DFT results

Task: estimate the r2SCAN result for substitutional Pb on the Zr site (PbZr) in Zr₂GaN (P6₃/mmc, #194) (substitution level 1/16).
Answer: lattice constant a 3.271 Å, lattice constant c 14.20 Å, mean distance from the doped site to its 3 nearest neighbours 2.746 Å and change in volume per atom 2.064 %